With PBEsol, we obtain for Cr3N (chromium nitride) in P6322, no. 182 a density of states within about 0.2 eV of the Fermi energy of 0.937 states/eV per atom.
Calculations on TiAu2Cd intermetallic in Fm-3m, no. 225 with r2SCAN yield a density of states within about 0.2 eV of the Fermi energy of 0.561 states/eV per atom, an average band velocity magnitude at E_F of 4.938 10⁵ m/s, a Voigt–Reuss–Hill shear modulus of 30.46 GPa, a Young's modulus E in the Hill approximation of 85.23 GPa, an elastic tensor component C11 of 149.7 GPa and an elastic tensor component C12 of 135.8 GPa.
Calculations on VS (vanadium monosulfide) in Pnma, no. 62 with AM05 yield a density of states within about 0.2 eV of the Fermi energy of 0.900 states/eV per atom.
Calculations on VSn2S3Se3 in R3 with rev-vdW-DF2 yield a density of states within about 0.2 eV of the Fermi energy of 0.300 states/eV per atom.